First-principles data

Within HSE06, a complex of Mg on the Si site and Be on the Si site in 4H-carborundum in P6₃mc (4H polytype, charge -1, spin 1/2, on the hexagonal site of Si and the hexagonal site of Si, about C1 symmetry, nucleus: C with 4 Si at 1.88 to 1.91 Å, 2.89 Å from the atom with the most spin) (remark: may be spin-contaminated) is found to have a principal ¹³C hyperfine coupling constant of smallest magnitude of 4.05 MHz, a ¹³C hyperfine principal value A2 (intermediate in magnitude) of 4.72 MHz, a principal ¹³C hyperfine coupling constant of largest magnitude of 33.2 MHz and a core-polarization contribution to the ¹³C isotropic hyperfine coupling constant of -10.4 MHz.